With DFT (r2SCAN), we obtain for As substituting for Se in Mg2CuGaSe4 in I-42m (1 in 20) a substitutional energy of 2.07 eV.